| crystal | space group | system | theory | remark | result |
|---|---|---|---|---|---|
| a-SiO₂ with 4.1 OH/nm² | - | reaction O-H* + (O)2MoCl3* → (O)3MoCl2* + HCl (later ligand exchange; following O-H* + MoCl5 → O-MoCl4* + HCl and then O-H* + O-MoCl4* → (O)2MoCl3* + HCl; the grafted Mo is bonded to two O of the surface), slab model with a 1.45 nm² lateral cell | r²SCAN+rVV10 | one patch of a glass that a learned potential made | d(H–Cl) at the TS (bond formed) 1.46 Å; d(Mo–O) at the TS (bond formed) 2.11 Å; d(O–H) at the TS (bond cleaved) 1.35 Å; d(Mo–Cl) at the TS (bond cleaved) 2.64 Å; minimum possible magnitude of the imaginary frequency at the saddle point 183 cm-1 |
| gaseous GaMe(iBu) | - | name: isobutyl(methyl)gallium | ωB97M-V without VV10//ωB97X-D3(BJ) | not checked against measurements | static isotropic electronic polarizability α_iso 15.4 Å3 |
| V_O near the a-Al₂O₃/bixbyite-In₂O₃(001) interface | - | 0.1 Å into the amorphous Al2O3 from interface 1, total charge +2, reaction: H in the O vacancy + H on a nearby anion → the vacancy + H2 | DFT-r2SCAN | one path at one site in one model; an end point may not be fully relaxed; may include a change elsewhere in the stack; more than one step, with one saddle converged; the reactants have a lower arrangement; not checked against measurements | forward energy barrier 0.10 eV |
| aqueous cleavage of the Si-N bond of Si(SiH3)(NH2)2-NHSiH3 (a cluster model of silicon-rich nitride) by HF | - | 1 M etchant, 3 more waters treated explicitly, associative channel | ωB97M-V/SMD//B3LYP-D4 | this method missed its lab check; probably overstates the barrier, as another protonated group would leave first; ωB97M-V's Si-N barriers are far below those from measured etch rates | electronic part (gas phase) of the Gibbs activation barrier at 25 °C 48.2 kJ mol⁻¹; implicit solvation contribution to the free energy barrier at 25 °C 17.9 kJ mol⁻¹; contribution of the zero-point energy change to the free energy of activation at 25 °C 1.2 kJ mol⁻¹; thermal enthalpy term ΔH‡_therm of the Gibbs energy of activation at 25 °C -4.4 kJ mol⁻¹; entropy term (-TΔS) of the free energy barrier at 25 °C 9.6 kJ mol⁻¹ |
| diamond cubic Si | Fd-3m | B on Si's site next to Zn on Si's site, charge 0, spin 1/2, about Cs symmetry, nucleus: Si with 4 Si at 2.36 to 2.37 Å, 3.81 Å from the atom with the most spin, mean of 2 alike, the higher in isotropic coupling's size of 2 such | DFT-HSE06 | the ground state is unsure; probably depends on the cell's size | net unpaired spin inside the atomic Voronoi polyhedron 0.030 electrons; local s-channel spin population (PAW-sphere projection) 0.001 electrons; atomic p spin population ρ_p (PAW sphere) 0.013 electrons; d contribution to the site's PAW-sphere spin magnetisation 0.001 electrons |
| gas-phase dissociative ionization e⁻ + P(tBu)Cl2 → PCl2 + tBu⁺ + 2 e⁻ | - | - | PBE0-D3(BJ)//ωB97X-D3(BJ) | not checked against measurements | 0 K thermochemical threshold energy 9.32 eV |
| CH₃O-covered Sc/Si-terminated ScSi(010) (c < a < b setting) | - | slab area 1.16 × 10⁻¹⁴ cm² per cell | r²SCAN+rVV10//rev-vdW-DF2 | not checked against measurements; the surface itself rearranges; the program warned about an electronic state; may be far too high, as forms that rebuild the surface were set aside | ΔE_f per adsorbate at θ = 10.3 nm⁻² (ref. CH₄(g), H₂O(g), H₂(g)) -0.26 eV; ΔE_f per adsorbate at θ = 12.0 nm⁻² (ref. CH₄(g), H₂O(g), H₂(g)) 0.06 eV |
| an isolated pair of neutral O and Tc atoms | - | lowest electronic state found, spin-unrestricted | scalar-relativistic MP2 | unlike r2SCAN's | twice the total spin projection (2S_z) at 1.5 Å 1 |